- clean Ru(0001) surface, reaction MoCl5 → MoCl5* (between the inhibitors) at a full inhibitor layer of butanethiol (bound by BuSH → C4H9S* + ½ H2; 5.7 per nm²), less one molecule per cell,, 1.57 nm² supercell: rev-vdW-DF2//r2SCAN+rVV10 (remark: not checked against measurements; the inhibitors move aside, over an unknown barrier) reaction energy (from the separated reactants to the adsorbed products) -2.94 eV
- the reaction N2H4* → NH2NH* + H* on Mo(110) precovered with 1.7 PhEt per nm², 1.75 nm² cell, PhEt: ethylbenzene: RPBE//rev-vdW-DF2 (remark: not checked against measurements; the search may have missed a lower arrangement of the layer) reaction energy (each species adsorbed separately) -1.31 eV
- dried amorphous SiO2 surface exposing strained Si sites (free OH density 1.4 nm⁻²), reaction O-H* + B2H6 → O-B2H5* + H2, 1.45 nm² supercell: ωB97M-V//r2SCAN+rVV10 (remark: not checked against measurements; one patch of a glass that a learned potential made; other bonds change too; the slab has a lower form) reaction energy (from the separated reactants to the separated products) -0.56 eV
- the reaction RhCl(PF3)2* + Zn* → Rh(PF3)2* + ZnCl* on Rh(111): rev-vdW-DF2 (remark: this method puts whole depositions too far uphill) reaction energy (each species adsorbed separately) 0.18 eV